[r2SCAN+rVV10] C4H8Cl2NpO3 (C2/c): Np-projected mean phonon frequency = 132 cm⁻¹, H-projected mean phonon frequency = 1695 cm⁻¹, C-projected mean phonon frequency = 801 cm⁻¹, O-projected mean phonon frequency = 472 cm⁻¹, Cl-projected mean phonon frequency = 161 cm⁻¹
[HSE06+SOC] cubic Cd8Te7Se (F-43m), holes in the valence band: Seebeck coefficient S at T = 600 K and doping concentration 1e+18 cm⁻³ = 562 uV/K, Seebeck coefficient S at T = 600 K and doping concentration 1e+19 cm⁻³ = 365 uV/K, Seebeck coefficient S at T = 600 K and doping concentration 1e+20 cm⁻³ = 181 uV/K, Seebeck coefficient S at T = 600 K and doping concentration 1e+21 cm⁻³ = 54 uV/K